| formula | space group | theory | density ρ [g/cm^3] | E_hull (compound itself excluded from the hull) [meV atom⁻¹] | cohesion energy [eV per atom] | D(EF) [per eV per atom] |
|---|---|---|---|---|---|---|
| orthorhombic CaCu3Zn2 | Amm2 | r2SCAN meta-GGA | 6.41 | 6 | 2.98 | 0.38 |